{"formula": "BiSc(BO3)2", "sg": "R-3", "xc": "r2SCAN", "elastic constant (C15) [GPa]": -12.2}
{"formula": "orthorhombic SrIr2In5", "sg": "Immm, orthorhombic", "xc": "r2SCAN", "elastic constant (C44) [GPa]": 29.9, "elastic constant (C55) [GPa]": 30.0, "elastic constant (C66) [GPa]": 42.3}
{"formula": "orthorhombic CoIr5", "sg": "Cmmm, orthorhombic", "xc": "r2SCAN", "elastic constant (C11) [GPa]": 548, "elastic constant (C12) [GPa]": 226, "elastic constant (C13) [GPa]": 235, "elastic constant (C22) [GPa]": 548, "elastic constant (C23) [GPa]": 234, "elastic constant (C33) [GPa]": 542}
{"formula": "monoclinic MnFe3Al", "sg": "P2_1/c, monoclinic", "xc": "r2SCAN", "elastic constant (C46) [GPa]": -35.6}